Computed values

[r2SCAN+rVV10 shifted to the HSE06 gap] C10H20I2Si2 [P-1]: static index of refraction (electronic only) = 1.78, high-frequency dielectric constant = 3.18, refractive index n (λ = 589 nm) = 1.85, optical birefringence (λ → ∞) = 0.098, birefringence Δn at 589 nm = 0.139, Abbe number (νd) = 14
[r2SCAN+U shifted to the HSE06 gap] calcium ferrite [No. 141]: static index of refraction (electronic only) = 2.07, high-frequency dielectric constant = 4.30, refractive index n (λ = 589 nm) = 2.16, optical birefringence (λ → ∞) = 0.005, birefringence Δn at 589 nm = 0.004, Abbe number (νd) = 15
[r2SCAN+rVV10 shifted to the HSE06 gap] RbAg2VS4 [No. 40]: static index of refraction (electronic only) = 2.43, high-frequency dielectric constant = 5.88, refractive index n (λ = 589 nm) = 2.98, optical birefringence (λ → ∞) = 0.116, birefringence Δn at 589 nm = 0.166, E_onset (direct absorption, α = 1/μm) = 2.10 eV
[r2SCAN+U shifted to the HSE06 gap] manganese gallate [No. 74]: static index of refraction (electronic only) = 1.96, high-frequency dielectric constant = 3.86, refractive index n (λ = 589 nm) = 2.02, optical birefringence (λ → ∞) = 0.020, birefringence Δn at 589 nm = 0.027, E_onset (direct absorption, α = 1/μm) = 2.60 eV
[r2SCAN+rVV10 shifted to the HSE06 gap] yttrium sesquitelluride [No. 148]: static index of refraction (electronic only) = 2.80, high-frequency dielectric constant = 7.84, refractive index n (λ = 589 nm) = 3.50, optical birefringence (λ → ∞) = 0.032, birefringence Δn at 589 nm = 0.157, E_onset (direct absorption, α = 1/μm) = 1.97 eV
[r2SCAN+rVV10 shifted to the HSE06 gap] MgZnTe2 [No. 33]: static index of refraction (electronic only) = 2.49, high-frequency dielectric constant = 6.18, refractive index n (λ = 589 nm) = 2.68, optical birefringence (λ → ∞) = 0.021, birefringence Δn at 589 nm = 0.026, Abbe number (νd) = 9.8
[r2SCAN shifted to the HSE06 gap] Cu(SeO2)2(AsF6)2 [No. 5]: static index of refraction (electronic only) = 1.57, high-frequency dielectric constant = 2.46, refractive index n (λ = 589 nm) = 1.59, optical birefringence (λ → ∞) = 0.061, birefringence Δn at 589 nm = 0.071, Abbe number (νd) = 36
[r2SCAN shifted to the HSE06 gap] SrMnS2 [No. 14]: static index of refraction (electronic only) = 2.27, high-frequency dielectric constant = 5.14, refractive index n (λ = 589 nm) = 2.39, optical birefringence (λ → ∞) = 0.055, birefringence Δn at 589 nm = 0.060, Abbe number (νd) = 14
[r2SCAN shifted to the HSE06 gap+SOC] Mg2BiBr [Cmcm]: static index of refraction (electronic only) = 2.63, high-frequency dielectric constant = 6.90, refractive index n (λ = 589 nm) = 3.15, optical birefringence (λ → ∞) = 0.545, birefringence Δn at 589 nm = 1.064, E_onset (direct absorption, α = 1/μm) = 1.55 eV
[r2SCAN+U+rVV10 shifted to the HSE06 gap] V3BrCl7 [No. 8]: static index of refraction (electronic only) = 2.44, high-frequency dielectric constant = 5.94, refractive index n (λ = 589 nm) = 1.77, optical birefringence (λ → ∞) = 0.806, birefringence Δn at 589 nm = 0.434, E_onset (direct absorption, α = 1/μm) = 1.09 eV
[r2SCAN shifted to the HSE06 gap] Al2SiS [No. 122]: static index of refraction (electronic only) = 2.92, high-frequency dielectric constant = 8.50, refractive index n (λ = 589 nm) = 3.32, optical birefringence (λ → ∞) = 0.071, birefringence Δn at 589 nm = 0.111, E_onset (direct absorption, α = 1/μm) = 2.32 eV
[r2SCAN+U shifted to the HSE06 gap] Y3Fe2Ga3O12 [No. 230]: static index of refraction (electronic only) = 1.97, high-frequency dielectric constant = 3.87, refractive index n (λ = 589 nm) = 2.01, Abbe number (νd) = 31, E_onset (direct absorption, α = 1/μm) = 4.17 eV, calculated E_onset − Eg = 0.11 eV